| crystal | system | functional | remark | result |
|---|---|---|---|---|
| gaseous BCl2(OSiH3) | name: dichloro(siloxy)borane | ωB97X-D3(BJ) | - | net atomic charge of boron in the Hirshfeld scheme 0.23 e; minimum Hirshfeld charge on a single Cl atom -0.08 e; maximum Cl partial atomic charge (Hirshfeld) -0.07 e; Hirshfeld charge on the siloxo ligand -0.09 e |
| gaseous BFCl2⁻ | doublet, anion of: dichlorofluoroborane | ωB97X-D3(BJ) | - | net atomic charge of boron in the Hirshfeld scheme -0.11 e; net atomic charge of fluorine in the Hirshfeld scheme -0.25 e; Hirshfeld charge on each Cl atom -0.32 e; Hirshfeld atomic spin population of boron 0.70; Hirshfeld atomic spin population of fluorine 0.08; Hirshfeld N$_α$ − N$_β$ for each Cl atom 0.11 |
| gaseous B(SiH3)3 | name: tris(silyl)borane | ωB97X-D3(BJ) | - | net atomic charge of boron in the Hirshfeld scheme -0.09 e; Hirshfeld charge on each silyl ligand 0.03 e |
| gaseous BI⁻ | doublet, anion of: boron monoiodide | ωB97X-D3(BJ) | - | net atomic charge of boron in the Hirshfeld scheme -0.53 e; net atomic charge of iodine in the Hirshfeld scheme -0.47 e; Hirshfeld atomic spin population of boron 0.87; Hirshfeld atomic spin population of iodine 0.13 |
| gaseous BMeCl2⁻ | doublet, anion of: dichloro(methyl)borane | ωB97X-D3(BJ) | the ion is at best metastable | net atomic charge of boron in the Hirshfeld scheme -0.14 e; sum of Hirshfeld atomic charges over the CH3 ligand -0.26 e; Hirshfeld charge on each Cl atom -0.30 e; Hirshfeld atomic spin population of boron 0.67; Hirshfeld-partitioned spin population of the methyl fragment 0.12; Hirshfeld N$_α$ − N$_β$ for each Cl atom 0.10 |
| gaseous BBr3(OMe2) | name: tribromo(dimethyl ether)boron | ωB97X-D3(BJ) | - | net atomic charge of boron in the Hirshfeld scheme 0.06 e; minimum Hirshfeld charge on a single Br atom -0.15 e; maximum Br partial atomic charge (Hirshfeld) -0.13 e; Hirshfeld charge on the dimethyl ether ligand 0.36 e |
| gaseous BH(NEt2) | name: (diethylamido)hydridoboron | ωB97X-D3(BJ) | - | net atomic charge of boron in the Hirshfeld scheme 0.02 e; Hirshfeld charge of the lone H atom attached to the central B atom -0.06 e; NEt2 ligand charge (Hirshfeld) 0.04 e; Hirshfeld atomic spin population of boron 0.80; Hirshfeld N$_α$ − N$_β$ for the terminal H on the central B 0.07; integrated Hirshfeld spin density on the diethylamido ligand 0.13 |
| gaseous BCl2⁺ | singlet, cation of: boron dichloride | ωB97X-D3(BJ) | - | net atomic charge of boron in the Hirshfeld scheme 0.43 e; Hirshfeld charge on each Cl atom 0.28 e |
| gaseous BH3(SMe2) | name: (dimethyl sulfide)trihydridoboron | ωB97X-D3(BJ) | - | net atomic charge of boron in the Hirshfeld scheme -0.13 e; Hirshfeld charge per terminal H on the central B atom -0.09 e; Hirshfeld charge on the dimethyl sulfide ligand 0.40 e |
| gaseous B(O)H⁺ | doublet, cation of: hydridooxoboron | ωB97X-D3(BJ) | - | net atomic charge of boron in the Hirshfeld scheme 0.75 e; net atomic charge of oxygen in the Hirshfeld scheme 0.13 e; net atomic charge of hydrogen in the Hirshfeld scheme 0.12 e; Hirshfeld atomic spin population of boron 0.13; Hirshfeld atomic spin population of oxygen 0.87; Hirshfeld atomic spin population of hydrogen 0.00 |
| gaseous B(SH)2 | name: bis(sulfanyl)boron | ωB97X-D3(BJ) | - | net atomic charge of boron in the Hirshfeld scheme -0.01 e; charge per SH group (Hirshfeld) 0.00 e; Hirshfeld atomic spin population of boron 0.71; Hirshfeld spin population on each sulfanyl ligand 0.14 |
| gaseous B(GeH3)Cl2⁻ | doublet, anion of: dichloro(germyl)borane | ωB97X-D3(BJ) | - | net atomic charge of boron in the Hirshfeld scheme -0.19 e; Hirshfeld charge on the germyl ligand -0.29 e; Hirshfeld charge on each Cl atom -0.26 e; Hirshfeld atomic spin population of boron 0.60; Hirshfeld spin population on the germyl ligand 0.17; Hirshfeld N$_α$ − N$_β$ for each Cl atom 0.11 |
| gaseous BCl2(OSiMe3) | name: dichloro(trimethylsiloxy)borane | ωB97X-D3(BJ) | - | net atomic charge of boron in the Hirshfeld scheme 0.23 e; minimum Hirshfeld charge on a single Cl atom -0.09 e; maximum Cl partial atomic charge (Hirshfeld) -0.08 e; Hirshfeld charge on the trimethylsiloxo ligand -0.05 e |
| gaseous BMe(AsH3)⁻ | doublet, anion of: (arsine)(methyl)boron | ωB97X-D3(BJ) | the ion is at best metastable | net atomic charge of boron in the Hirshfeld scheme -0.35 e; sum of Hirshfeld atomic charges over the CH3 ligand -0.24 e; Hirshfeld charge on the arsine ligand -0.40 e; Hirshfeld atomic spin population of boron 0.43; Hirshfeld-partitioned spin population of the methyl fragment 0.09; Hirshfeld spin population on the arsine ligand 0.47 |
| gaseous BCl(NEt2) | name: chloro(diethylamido)boron | ωB97X-D3(BJ) | - | net atomic charge of boron in the Hirshfeld scheme 0.06 e; net atomic charge of chlorine in the Hirshfeld scheme -0.10 e; NEt2 ligand charge (Hirshfeld) 0.04 e; Hirshfeld atomic spin population of boron 0.76; Hirshfeld atomic spin population of chlorine 0.13; integrated Hirshfeld spin density on the diethylamido ligand 0.11 |
| gaseous BMe2(O2CH)⁺ | doublet, cation of: (formato)dimethylborane | ωB97X-D3(BJ) | - | net atomic charge of boron in the Hirshfeld scheme 0.27 e; stockholder (Hirshfeld) charge on each methyl ligand 0.25 e; Hirshfeld charge on the formato ligand 0.24 e; Hirshfeld atomic spin population of boron 0.20; Hirshfeld N$_α$ − N$_β$ for each methyl ligand 0.38; Hirshfeld spin population on the formato ligand 0.04 |